Simulation summary

When an H-occupied O vacancy in amorphous In-Ga oxide with In:Ga = 1:5 (averaged over 10 sites, each with 3 Ga neighbours) is calculated with HSE06 hybrid DFT (remark: a learned potential made the glass; not checked against measurements), the reaction energy (eV/H) for vacancy filling from gaseous H₂, empty q = +2, filled q = +1, Fermi level pinned at the CBM, negative = favorable is -0.64 eV.